Simulation summary

[r2SCAN+D3(BJ)] 1T-NbTe2 (P-3m1), sheet, 4 layers: mean nearest-neighbor separation = 2.796 Å, out-of-plane distance between the outermost atoms = 24.21 Å, average interlayer spacing = 6.855 Å
[HSE06] CsSbF4 (C2), (100) surface, 15.1 Å film: mean nearest-neighbor separation = 2.152 Å, z_max − z_min of the slab's atomic positions = 14.09 Å, minimum distance between any two atoms = 1.927 Å
[PBEsol] HgMgS₂ (Cm, monoclinic), (010) slab, 9.4 Å film: mean nearest-neighbor separation = 2.410 Å, minimum distance between any two atoms = 2.326 Å
[r2SCAN] CHf₂Ru₆ (Fm3̄m, cubic), (111) slab, 9.1 Å film: mean nearest-neighbor separation = 2.183 Å, z_max − z_min of the slab's atomic positions = 6.796 Å, minimum distance between any two atoms = 2.003 Å
[r2SCAN] VCr (Fd-3m), (111) surface, 6.6 Å film: mean nearest-neighbor separation = 2.320 Å, z_max − z_min of the slab's atomic positions = 5.212 Å, minimum distance between any two atoms = 2.191 Å
[r2SCAN] B₂Fe₅ (Cmmm, orthorhombic), (100) slab, 4.3 Å film: mean nearest-neighbor separation = 2.060 Å, z_max − z_min of the slab's atomic positions = 2.898 Å, minimum distance between any two atoms = 1.765 Å
[PBEsol] AlMn (Pmma, orthorhombic), (100) slab, 21.3 Å film: mean nearest-neighbor separation = 2.563 Å, z_max − z_min of the slab's atomic positions = 19.44 Å, minimum distance between any two atoms = 2.547 Å
[HSE06] Hf₃N₄ (R3̄m, rhombohedral), (112̄0) slab, 8.5 Å film: mean nearest-neighbor separation = 2.053 Å, z_max − z_min of the slab's atomic positions = 7.274 Å, minimum distance between any two atoms = 1.942 Å
[HSE06+D3] SnTeS4 (P2/m), sheet, 4 layers: mean nearest-neighbor separation = 2.580 Å, out-of-plane distance between the outermost atoms = 21.36 Å, average interlayer spacing = 6.118 Å
[r2SCAN] NSSc₄ (C2/m, monoclinic), (010) slab, 6.7 Å film: mean nearest-neighbor separation = 2.197 Å, z_max − z_min of the slab's atomic positions = 5.776 Å, minimum distance between any two atoms = 1.997 Å
[r2SCAN] Mg₃Pd₂RhY₃ (P6̄2m, hexagonal), (101̄0) slab, 12.6 Å film: mean nearest-neighbor separation = 2.793 Å, z_max − z_min of the slab's atomic positions = 11.22 Å, minimum distance between any two atoms = 2.688 Å
[r2SCAN] Mo₃Ta₂ (R3̄m, rhombohedral), (0001) slab, 9.3 Å film: mean nearest-neighbor separation = 2.648 Å, z_max − z_min of the slab's atomic positions = 7.938 Å, minimum distance between any two atoms = 2.544 Å
[r2SCAN] Rb2Ni3S4 (Fmmm), (110) surface, 7.5 Å film: mean nearest-neighbor separation = 2.412 Å, z_max − z_min of the slab's atomic positions = 6.414 Å, minimum distance between any two atoms = 2.076 Å
[r2SCAN] AlInSc₄ (P6̄m2, hexagonal), (112̄0) slab, 4.9 Å film: mean nearest-neighbor separation = 2.946 Å, z_max − z_min of the slab's atomic positions = 3.162 Å, minimum distance between any two atoms = 2.913 Å
[r2SCAN] Cd₂HgO₃ (Imm2, orthorhombic), (010) slab, 21.7 Å film: mean nearest-neighbor separation = 2.178 Å, z_max − z_min of the slab's atomic positions = 20.10 Å, minimum distance between any two atoms = 2.081 Å
[r2SCAN] NbRu4CuAl4 (Amm2), (010) surface, 8.4 Å film: mean nearest-neighbor separation = 2.552 Å, z_max − z_min of the slab's atomic positions = 6.486 Å, minimum distance between any two atoms = 2.501 Å
[r2SCAN] Mg₂TiZr (P4mm, tetragonal), (110) slab, 6.3 Å film: mean nearest-neighbor separation = 2.898 Å, z_max − z_min of the slab's atomic positions = 4.431 Å, minimum distance between any two atoms = 2.651 Å
[r2SCAN] BZr₂ (R3m, rhombohedral), (112̄0) slab, 7.9 Å film: mean nearest-neighbor separation = 2.388 Å, z_max − z_min of the slab's atomic positions = 6.549 Å, minimum distance between any two atoms = 1.794 Å
[r2SCAN] FeCoNi3 (Cmcm), (001) surface, 6.9 Å film: mean nearest-neighbor separation = 2.406 Å, z_max − z_min of the slab's atomic positions = 5.194 Å, minimum distance between any two atoms = 2.398 Å
[PBEsol] BaNi₂Si, slab model of the (100) surface, about 10 Å thick, with La for the outermost Ba: mean nearest-neighbor separation = 2.450 Å, out-of-plane distance between the outermost atoms = 8.262 Å, nearest-neighbour distance from a substitution site to the rest of the slab = 2.622 Å
[r2SCAN] Au₄Ni (I4/m, tetragonal), (101) slab, 10.0 Å film: mean nearest-neighbor separation = 2.685 Å, z_max − z_min of the slab's atomic positions = 9.174 Å, minimum distance between any two atoms = 2.627 Å
[r2SCAN+rVV10] Hf₂PtSe₁₀Sn₂ (Cm, monoclinic), 2D sheet, 2 layers: mean nearest-neighbor separation = 2.616 Å, out-of-plane distance between the outermost atoms = 9.490 Å, average interlayer spacing = 6.202 Å
[r2SCAN] Sc2Zn3Al (P63/mmc), (10-10) surface, 13.6 Å film: mean nearest-neighbor separation = 2.700 Å, z_max − z_min of the slab's atomic positions = 12.47 Å, minimum distance between any two atoms = 2.464 Å
[HSE06] Se₄Sr₅Te (I4/m, tetragonal), (100) slab, 5.0 Å film: mean nearest-neighbor separation = 3.009 Å, z_max − z_min of the slab's atomic positions = 4.680 Å, minimum distance between any two atoms = 2.968 Å